Computed values

We ran r2SCAN meta-GGA on Mg2Zr6N7H (space group Fm-3m) and found that its enthalpy of formation is -1.6 eV/atom. We ran G₀W₀@r²SCAN, with spin-orbit coupling where it matters, at 300 K on Ca2Ta2O7 (calcium pyrotantalate) (space group Fd-3m, #227) and found that its G0W0 hole density-of-states effective mass is 4.15 m0. When Mo2Te3Se (space group P63/mmc) is calculated with HSE06 hybrid DFT, the calculated bandgap energy is 1.2 eV. We ran r2SCAN meta-GGA on a (110) slab of GeSi3C4 (space group Pmc21, #26) and found that its surface formation energy is 2.6 J/m^2. When NaBiFeNbO6 (space group R3, #146) is calculated with r²SCAN+U, the volumetric mass density is 6.37 g/cm³ and the E_hull (compound itself excluded from the hull) is 36 meV per atom. We ran r2SCAN meta-GGA on a (10-1) slab of Sr4Ag2HgCd3V6O24 (space group C2/c, #15) (remark: may be polar) and found that its surface formation energy is 0.9 J/m^2. We ran HSE06 hybrid DFT on cubic perovskite potassium tantalate (carriers: electrons) and found that its minimum eigenvalue of the electron effective mass tensor at the HSE06 level is 0.47 m0, its HSE06 electron effective mass along the heaviest direction is 0.47 m0, its assured m*_DOS,e (HSE06) is 0.78 m0, its HSE06 conduction-band complexity factor is 2.1, its assured HSE06 conduction-band complexity factor is 2.1 and its smallest HSE06-calculated vertical energy difference between the electron band and the next band near the CB edge is 0.00 eV. When a (01-18) slab of lanthanum thorium scandium antimonide LaThSc2Sb4 (space group R-3m, #166) is calculated with r2SCAN meta-GGA, the surface formation energy is 0.6 J/m^2.